Calculated properties

rev-vdW-DF2+U gives TiBi2RuO6 (R3) a mean electron effective mass of 0.27 electron masses.

DFT-PBEsol predicts that titanium copper boride (TiCuB) (Cmcm) has a density of states within about 0.2 eV of the Fermi level of 0.363 states/eV per atom and an energy relative to the P-3m1 structure of -173.7 meV/atom.